Simulation summary

With r²SCAN, we obtain for a (100)-oriented Ni₆PbY₁₂ surface (Im-3) (terminated by Ni over 4 Y and Y₄Ni₄Pb) a shift of the outer Ni atoms toward the vacuum, relative to the slab midplane of -1.10 angstrom.